Within PBEsol+D3, CdHg3Te4 (P-43m) (remark: doubtful: it includes the strain energy of another functional's geometry) is found to have an excess enthalpy over a mechanical mixture of F-43m CdTe and F-43m HgTe of 3.640 meV atom⁻¹.